DFT results

Q: What does r²SCAN+rVV10 with HSE06 band edges give for InSe(0001) (P-6m2) on a Ga2Te5(100) (I4/m) substrate?
A: The VBO (InSe − Ga2Te5) is 0.29 eV and the CBO (InSe − Ga2Te5) is -0.10 eV.

Q: What does r²SCAN+rVV10 give for the N-terminated TaN(10−12) (tungsten carbide type)–Bi(0001) interface?
A: The interfacial cleavage energy is 0.59 J/m2, the work of adhesion (limited to the metal's work of cohesion) is 0.59 J/m2, the wetting angle θ is 26 deg and the interfacial spacing d is 2.21 Å.

Task: estimate the r²SCAN+rVV10 result for I4/m Zr5Te4(100) on Fm-3m PbSe(110) (remark: this method failed a lab check: work of separation).
Answer: work of separation (WoS) 0.50 J/m2

Task: estimate the r²SCAN+rVV10 result for BP(110) (F-43m) covered by ZrOS(110) (P213).
Answer: work of separation (WoS) 1.13 J/m2, d_min (film–substrate) 1.96 Å and interfacial dipole -0.48 eV

Task: estimate the r²SCAN+rVV10 result for Si3N4(10-10) (P63/m) covered by Ba2Nb5O9(001) (P4/mmm) (remark: this method failed a lab check: work of separation).
Answer: work of separation (WoS) 2.00 J/m2

Q: What does HSE06 with spin–orbit coupling give for Ge/Si0.71875Ge0.28125 on Ge(001)?
A: The CBO (Si0.71875Ge0.28125 − Ge) is -0.546 eV, the VBO (Ge − Si0.71875Ge0.28125) is 0.386 eV, the calculated band gap E_g of Ge is 0.716 eV and the calculated band gap E_g of Si0.71875Ge0.28125 is 0.556 eV.

Q: What does r²SCAN give for the ZrCr2/diamond(110) interface?
A: The interfacial energy per unit area (γ_int) is 3.18 J/m2.

Q: What does r²SCAN+rVV10 give for Si(110) (Fd-3m) covered by PdS(110) (P42/m)?
A: The work of separation (WoS) is 2.01 J/m2, the d_min (film–substrate) is 2.15 Å and the interfacial dipole is 0.73 eV.